Calculated properties

## HfMgAsP [P2/m, no. 10]
optB88-vdW results
remark: doubtful: it includes the strain energy of another functional's geometry
energy of mixing from MgHfAs2 and MgHfP2 in the R-3m structure: 11.12 meV/atom